Simulation summary

orthorhombic HfNi$_5$ intermetallic [Cmmm]
functional: DFT (r2SCAN)
distance from hafnium to the furthest atom in its first coordination sphere: 2.616 Å